Calculated properties

VCo3 (Pm-3m), +2.4% biaxial strain in the (001) plane by TM -> density of states within about 0.2 eV of the Fermi level 0.780 states/eV per atom, mean Fermi velocity 2.731 10⁵ m/s, energy relative to the unstrained cell 16.69 meV/atom, mean in-plane stress, positive in tension 9.901 GPa
Sc4Bi3S (Cmmm) by SevenNet-l3i5 (machine-learned potential) (remark: without LO-TO splitting) -> top optical phonon 353 cm⁻¹